formula; space group; functional; result
FeNi; Pmmn; DFT-r2SCAN; "permittivity at 633 nm (ε1) -5.3; permittivity at 633 nm (ε2) 23"
Na2HBO2; Cmcm; DFT-r2SCAN; "electrons per atom (filled shells, H 1s) 1.1; band centre from the valence band top (filled shells, H 1s) -3.10 eV; electrons per atom (filled shells, B 2p) 1.4; band centre from the valence band top (filled shells, B 2p) -3.78 eV; electrons per atom (filled shells, O 2p) 5.1; band centre from the valence band top (filled shells, O 2p) -2.12 eV"
Y6Zn2Ga; Immm; DFT-r2SCAN; volume 27 Å³ per atom
Y5O4(SeO3)2Cl3; C2/m; DFT-r2SCAN; "electron density of states mass 3.5 m_e; effective density of conduction states at 300 K 1.6e+20 per cm³; distance to the next conduction band 0.24 eV; hole mass 2.0 m_e; hole density of states mass 7.6 m_e; effective density of valence states at 300 K 5.2e+20 per cm³"
K2SiAs2; Ibam; r²SCAN+rVV10; "hole mass (along c) 0.44 m_e; hole mass (along b) 2.1 m_e; hole mass (along a) 6.2 m_e"
FeCo2Ir; Fm-3m; DFT-r2SCAN; "states at the Fermi level per eV per atom of its element (Fe 3d) 0.89; states at the Fermi level per eV per atom of its element (Co 3d) 0.59; states at the Fermi level per eV per atom of its element (Ir 5d) 0.85"
CsHoS2; P63/mmc; r²SCAN+rVV10; "electrons per atom (filled shells, Cs 5p) 5.9; band centre from the valence band top (filled shells, Cs 5p) -7.97 eV; electrons per atom (filled shells, Ho 5d) 1.8; electrons per atom (filled shells, S 3p) 4.9; band centre from the valence band top (filled shells, S 3p) -1.39 eV"
ordered Sr0.25Ca0.75Zn2; R3m; DFT-r2SCAN; "absorption of a small sphere in water (400 to 700 nm) 27 μm²/μm³; absorption of a small sphere in water (700 to 1350 nm) 2.8 μm²/μm³"